| Formula | Space group | System | Functional | Remark | Result |
|---|---|---|---|---|---|
| Hf₀.₅Zr₀.₅O₂ (polar orthorhombic Pca2₁) doped with Zn on 3.12% of the cation sublattice and charge-balanced by vacancies on 1.56% of O sites | - | (001) film at +2% biaxial strain, one quasi-random Zr16Hf15ZnO63 cell, uniform polarization reversal with oxygen crossing the cation planes, through Pbcm | r2SCAN+rVV10 | - | average relative displacement of anions and cations on polarization reversal 0.741 angstrom; average effective charge carried by an anion during switching -2.06 e |
| amorphous HfO₂ with 6.7 OH groups/nm² | - | Zr atom (in C6H18N3Zr; bonded to 3 N, and to 3 O of the surface) of the adsorbed product of the step O-H* + Zr(NMe2)4 → O-Zr(NMe2)3* + HNMe2, coverage 0.84 per nm² | HSE06 ΔSCF on r2SCAN+rVV10 geometries | its lab check passed, but had no case like this; one small patch, and a learned potential made the glass; its calibration, in a metal, may not carry over; the product may have lower forms; less sure for a transition metal in a compound | Zr 3d5/2 BE (vs. E_vac of the adsorbate-free surface, one-point calibration to experiment) 184.93 eV |
| clean rhodium (111) surface | - | ordered monolayer of the thiol C6H5F9S (R-SH → RS* + ½ H2, R = 1H,1H,2H,2H-perfluorohexyl), 2.68 molecules per nm², 1 per cell | optB88-vdW on rev-vdW-DF2 geometries | not checked against measurements | ΔE_rxn per molecule (vs uncoated surface + gas, negative if favourable) -2.61 eV |
| ordered In₀.₂₅Al₀.₇₅As | P-43m | Si-on-Al substitution, an ordered alloy | HSE06 | a further charge may be stable; this method missed its lab check | highest stable charge state 1 e; lowest value of q among the stable charge states -1 e |
| the reaction Hf(NH3)I2* → Hf(NH3)I* + I* on Hf/N-terminated HfN(100) | - | - | RPBE//rev-vdW-DF2 | - | transition-state energy relative to the adsorbed reactant 0.37 eV |
| (111) surface of silicon with every outermost atom terminated by a single hydrogen atom | - | etch step (*Si)3SiH + Br(g) → (*Si)3Si• + HBr(g) (Br• taking H), 1.15 nm² cell | r2SCAN+rVV10 | the saddle may be that of another motion | zero-point correction to the activation barrier (from the start of the path) 0.00 eV |
| product complex of the gas-phase ligand exchange Mo(CH2CHCH2)Cp(CO)2 + SiCl4 → MoCpCl(CO)2 + SiCl3CH2CHCH2 | - | singlet | ωB97X-D3(BJ) | - | Mo–C distance (bond broken in the reaction) 2.27 angstrom; Mayer bond order (MBO) of the Mo–C bond cleaved during the reaction 1.35; Si–Cl distance (bond broken in the reaction) 4.80 angstrom; Mayer bond order (MBO) of the Si–Cl bond cleaved during the reaction 0.00; separation of the molybdenum and chlorine atoms between which the reaction forms a bond 2.49 angstrom; Mayer bond order of the Mo–Cl bond formed in the reaction 0.89 |
| 4H-CSi | P6₃mc | Cl-on-C substitution paired with H in an interstitial position, on the quasi-cubic site of C, net spin 1 μB at charge +1 and 0 μB at charge 0, in a metastable form at charge 0 | r2SCAN | depends on the cell's size | ΔQ in the one-dimensional configuration coordinate diagram (+1/0) 1.00 amu^½ Å; maximum atomic displacement between charge states +1 and 0 0.14 angstrom |
| Ir | Fm-3m | adsorbed atomic C on the (111) surface, unreconstructed, with the B step (close-packed, with a triangular microfacet), on the vicinal (332) surface with terraces 12.5 Å wide, one C per 8.1 Å of step, with C at the step, in an hcp hollow, bonded to 1 Ir of the step's edge and 2 Ir of the terrace | PBEsol | - | height relative to the unrelaxed step edge 0.96 angstrom; lateral offset from the unrelaxed step edge toward the lower terrace -1.58 angstrom; d_min(C-Ir) 1.90 angstrom |
| Ta2N | P-31m | Ar trapped at a vacancy of N, the lowest of the inequivalent N sites, Ar next to 4 Ta and 2 N, host Ta displaced off the lattice sites | r2SCAN | not checked against measurements; the lowest interstitial has a host atom off its site, which may take a high barrier to reach; in the undisturbed crystal it would dissolve less, bind to vacancies more strongly and perhaps move faster | ZPE-uncorrected E_bind(Ar_i–vacancy) with attraction taken as positive 1.23 eV; interstitial Ar–vacancy binding energy including zero-point energy (positive = attractive) 1.23 eV |
| SiO2 | P41212 | α-cristobalite structure, in tension along [001], other stresses relaxed | HSE06 on r2SCAN geometries | the same calculation in r2SCAN missed its lab check; in r2SCAN an instability sets in before the peak | ideal tensile strength (ITS) estimate at the critical strain from r2SCAN 63.3 GPa |
| a free-standing (010) film of 10 cation layers cut from β (C2/m) Ga2O3 | - | indexed on a 12.2 × 3.0 × 5.8 Å cell, at -2% biaxial strain, bare | r2SCAN+rVV10 | not checked against measurements | layer-resolved ECoN averaged over both slab faces, cation layer 1 from the surface 4.3 |